Computed values

reaction Mo(PF3)6(g) + Si2Cl6(g) + 3 H2(g) → MoSi2(s) + 6 PF3(g) + 6 HCl(g) by RPBE//rev-vdW-DF2 (remark: this method missed its lab check, putting depositions too far uphill) -> ΔE<sub>elec</sub> of reaction 4.46 eV, reaction free energy at 200 °C with each gas at 1 bar -1.35 eV, reaction free energy at 300 °C with each gas at 1 bar -2.46 eV, reaction free energy at 400 °C with each gas at 1 bar -3.55 eV
reaction Ru(C2H5)Cp(CO)2(g) + 19/2 O2(g) → Ru(s) + 7 CO2(g) + 2 CO(g) + 5 H2O(g) by r2SCAN+rVV10//rev-vdW-DF2 (remark: this method missed its lab check, putting depositions too far uphill) -> ΔE<sub>elec</sub> of reaction -37.32 eV, reaction free energy at 200 °C with each gas at 1 bar -39.35 eV, reaction free energy at 300 °C with each gas at 1 bar -39.80 eV, reaction free energy at 400 °C with each gas at 1 bar -40.25 eV
reaction Ni(tmeda)Cl2(g) + 2 SiH3N(CH3)2(g) → NiSi(s) + tmeda(g) + 2 CH3NCH2(g) + SiCl2(g) + 4 H2(g), tmeda: tetramethylethylenediamine by optB88-vdW//rev-vdW-DF2 (remark: this method missed its lab check, putting depositions too far uphill) -> ΔE<sub>elec</sub> of reaction 2.49 eV, reaction free energy at 200 °C with each gas at 1 bar -1.39 eV, reaction free energy at 300 °C with each gas at 1 bar -2.07 eV, reaction free energy at 400 °C with each gas at 1 bar -2.76 eV
reaction ScCp3(g) + 3 AlH3(N(CH3)3)(g) → Al3Sc(s) + 3 CpH(g) + 3 N(CH3)3(g) + 3 H2(g) by rev-vdW-DF2 (remark: this method missed its lab check, putting depositions too far uphill) -> ΔE<sub>elec</sub> of reaction 1.45 eV, reaction free energy at 200 °C with each gas at 1 bar -1.76 eV, reaction free energy at 300 °C with each gas at 1 bar -2.42 eV, reaction free energy at 400 °C with each gas at 1 bar -3.06 eV
reaction MoCl4(g) + 2 H2O(g) → Mo(s) + O2(g) + 4 HCl(g) by rev-vdW-DF2 (remark: this method missed its lab check, putting depositions too far uphill) -> ΔE<sub>elec</sub> of reaction 5.32 eV, reaction free energy at 200 °C with each gas at 1 bar 3.87 eV, reaction free energy at 300 °C with each gas at 1 bar 3.65 eV, reaction free energy at 400 °C with each gas at 1 bar 3.42 eV
net reaction RhH(PF<sub>3</sub>)<sub>4</sub> + 1/4 CH<sub>3</sub>CH<sub>2</sub>OH → Rh + 4 PF<sub>3</sub> + 1/2 CH<sub>4</sub> + 1/4 H<sub>2</sub>O (solid Rh, all other species gaseous) by r2SCAN+rVV10//rev-vdW-DF2 (remark: this method missed its lab check, putting depositions too far uphill) -> ΔE<sub>elec</sub> of reaction 2.32 eV, reaction free energy at 200 °C with each gas at 1 bar -0.46 eV, reaction free energy at 300 °C with each gas at 1 bar -1.00 eV, reaction free energy at 400 °C with each gas at 1 bar -1.52 eV
reaction Ru(EtCp)2(g) + SiCl4(g) + H2(g) → RuSi(s) + 2 cyclo[C(CHCH3)CHCHCHCH](g) + 4 HCl(g) by rev-vdW-DF2 (remark: this method missed its lab check, putting depositions too far uphill) -> ΔE<sub>elec</sub> of reaction 4.20 eV, reaction free energy at 200 °C with each gas at 1 bar 1.47 eV, reaction free energy at 300 °C with each gas at 1 bar 0.96 eV, reaction free energy at 400 °C with each gas at 1 bar 0.46 eV
reaction NiCp(NO)(g) + 2 SiH3CH3(g) → NiSi2(s) + CpH(g) + 3/2 H2(g) + NO(g) + 2 CH4(g) by r2SCAN+rVV10//rev-vdW-DF2 (remark: this method missed its lab check, putting depositions too far uphill) -> ΔE<sub>elec</sub> of reaction -1.12 eV, reaction free energy at 200 °C with each gas at 1 bar -2.41 eV, reaction free energy at 300 °C with each gas at 1 bar -2.69 eV, reaction free energy at 400 °C with each gas at 1 bar -2.96 eV
reaction 3 MoH2Cp2(g) + SiCl4(g) + 8 H2(g) → Mo3Si(s) + 3 CpH(g) + 15/2 C2H4(g) + 4 HCl(g) by optB88-vdW//rev-vdW-DF2 (remark: this method missed its lab check, putting depositions too far uphill) -> ΔE<sub>elec</sub> of reaction 2.01 eV, reaction free energy at 200 °C with each gas at 1 bar -0.27 eV, reaction free energy at 300 °C with each gas at 1 bar -0.97 eV, reaction free energy at 400 °C with each gas at 1 bar -1.62 eV
reaction 3/2 NiAl(s) + Ni(CH2CHCH2)Cp(g) → 1/2 Ni5Al3(s) + 11/2 C(s) + 5/2 CH4(g) by rev-vdW-DF2 (remark: this method missed its lab check, putting depositions too far uphill) -> ΔE<sub>elec</sub> of reaction -4.69 eV, reaction free energy at 200 °C with each gas at 1 bar -5.39 eV, reaction free energy at 300 °C with each gas at 1 bar -5.53 eV, reaction free energy at 400 °C with each gas at 1 bar -5.65 eV
reaction 1/2 [IrCl3]2(g) + 3/2 HCHO(g) → Ir(s) + 3/2 CO(g) + 3 HCl(g) by RPBE//rev-vdW-DF2 (remark: this method missed its lab check, putting depositions too far uphill) -> ΔE<sub>elec</sub> of reaction -1.30 eV, reaction free energy at 200 °C with each gas at 1 bar -3.14 eV, reaction free energy at 300 °C with each gas at 1 bar -3.47 eV, reaction free energy at 400 °C with each gas at 1 bar -3.80 eV
reaction 3 Ir(CH2CHCH2)3(g) + 10 SiH3Cl(g) → Ir3Si5(s) + 9 CH3CHCH2(g) + 5 SiCl2(g) + 21/2 H2(g) by r2SCAN+rVV10//rev-vdW-DF2 (remark: this method missed its lab check, putting depositions too far uphill) -> ΔE<sub>elec</sub> of reaction -4.79 eV, reaction free energy at 200 °C with each gas at 1 bar -12.85 eV, reaction free energy at 300 °C with each gas at 1 bar -14.51 eV, reaction free energy at 400 °C with each gas at 1 bar -16.16 eV